Computed values

Li4MnO4 (P-1, triclinic) was studied in r²SCAN+U shifted to the HSE06 gap, where its refractive index n at 26° from [100] (λ = 589 nm) equals 1.99, its refractive index at 589 nm for light polarized at 50° to b equals 2.05 and its principal index of refraction at λ = 589 nm with vibration direction 8° from c equals 2.12.